{"compound": "Mo2C", "space_group": "Pbcn", "system": "N migration by the interstitial mechanism, at rest N takes a site of C and pushes that atom out, at the highest saddle for diffusion in three dimensions, N next to 4 Mo, host C displaced off the lattice sites", "method": "r2SCAN", "lowest of the three local vibrational mode energies of N (host atoms fixed) [meV]": 71, "second-lowest of the three local vibrational mode energies of N (host atoms fixed) [meV]": 80, "highest N vibrational frequency ħω in the rigid-lattice approximation [meV]": 92}